Computed values

amorphous In-Ga oxide (In:Ga = 1:5), O atom (bonded to 4 Ga; 3.25 Å from the defect) at an O vacancy holding two H (charge +2; as one H on metal and a hydroxyl; the missing O was bonded to 1 In and 2 Ga; nearest metals Ga at 1.8 Å, Ga at 1.9 Å, In at 2.3 Å, Ga at 3.1 Å and Ga at 3.3 Å)
functional: r2SCAN
remark: such values missed their lab check; a learned potential made the glass
quadrupole coupling C_Q of ¹⁷O: -3.07 MHz
field-gradient asymmetry η: 0.34